First-principles data

harmonic transition-state theory on r2SCAN+rVV10//rev-vdW-DF2 gives the reaction Ti(N(CH3)2)3(Cp)* → Ti(N(CH3)2)3* + (Cp)* on Si-terminated C54-TiSi2(111) precovered with 17.6 Ti per nm² (1.82 nm² cell) (remark: the same calculation in rev-vdW-DF2 missed its lab check on clean surfaces' barriers; the program warned about an electronic state; may be too fast, as any rise to the separated fragments isn't counted) a log10 of the reaction probability per incident gas molecule at 300 °C of 0.0. harmonic transition-state theory on optB88-vdW//rev-vdW-DF2 predicts that H abstraction from H2O2* forming OOH* and H* on Ir(111) functionalized with 3.1 acac per nm² (1.61 nm² cell, acac: acetylacetonate) (remark: the same calculation in rev-vdW-DF2 missed its lab check on clean surfaces' barriers; the layer has a lower arrangement that the search missed; the search may have missed a lower arrangement of the layer; any barrier to entering the layer is left out) has a base-10 logarithm of the reaction probability per incident gas molecule at 300 °C, if not blocked by the layer of -3.5. harmonic transition-state theory on RPBE//rev-vdW-DF2 predicts that the reaction NiCp(NO)* → Ni(cyclo[CCHCHCHCH])(NO)* + H* on Ni-terminated δ-Ni2Si(100) (axes b < a < c) precovered with 5.7 CH3 per nm² (1.05 nm² cell) (remark: the layer rearranges into a higher form than its reference, and a lower one may exist; may be too fast, as any rise to the separated fragments isn't counted) has a base-10 logarithm of the reaction probability per incident gas molecule at 300 °C, if not blocked by the layer of -16.8. harmonic transition-state theory on RPBE//rev-vdW-DF2 predicts that (CH3)3CNH2(a) → CH3C(CH2)(CH3)NH2(a) + H(a) on Ru(0001) precovered with 1.3 2,3-dimethylbutadiene/nm² (1.59 nm² cell, dmbd: 2,3-dimethylbutadiene) (remark: any barrier to entering the layer is left out; may be too fast, as any rise to the separated fragments isn't counted) has a base-10 logarithm of the reaction probability per incident gas molecule at 300 °C, if not blocked by the layer of -11.1.